Computed values

- InGaSbAs (P3m1): r2SCAN (remark: doubtful: it includes the strain energy of another functional's geometry) ΔH_f -0.3 eV per atom
- Ca2SnPBr3 (P4/mmm), +1.5% uniaxial strain parallel to [100]: SevenNet-l3i5 (machine-learned potential) average volume per atom 30 Å³/atom
- Pb3HfTi2O9 (Cmmm), pressure: 8 GPa: LDA reciprocal of the direction-averaged inverse hole effective mass 0.407 m0
- AlB2 (P6/mmm): PET-OMat-S (machine-learned potential) ΔH_f 0.0 eV per atom; vs measured: formation enthalpy = -67 kJ/mol, or -0.231 eV/atom (hexagonal)